NbRh2Hg [I4/mmm], +1% biaxial strain in the (001) plane by DFT (r2SCAN) (remark: without LO-TO splitting) -> highest-frequency Γ mode without LO–TO splitting 179 cm⁻¹
SbInS3 [R3c] by EV93 -> CBM effective mass 2.58 m₀